Simulation summary

Formula & Symmetry & Theory & Remark & Magnetic moment [Bohr magnetons per atom] \\
\hline
Th3Cu4Sn4 & Immm & r2SCAN meta-GGA & - & 0.00 \\
SrIr₃B (strontium iridium boride) & Pm3̄m, #221 & r2SCAN+rVV10 & - & 0.00 \\
SnLi₂TeO₆ & C2, #5 & r2SCAN meta-GGA & - & 0.00 \\
NaAlS₂ (sodium aluminum sulfide) & P6₃mc, #186 & r2SCAN+rVV10 & - & 0.00 \\
ErNbRu₂ intermetallic & Fm3̄m, #225 & DFT (PBEsol) & 4f moments left out & 0.00 \\
perovskite-type YRh3B & Pm-3m & r2SCAN+rVV10 & the magnetic order is undecided & 0.10 \\
AcRh₂ intermetallic & Fd3̄m, #227 & r2SCAN meta-GGA & - & 0.00 \\
CsBaPt₄ intermetallic & F4̄3m, #216 & r2SCAN+rVV10 & - & 0.00 \\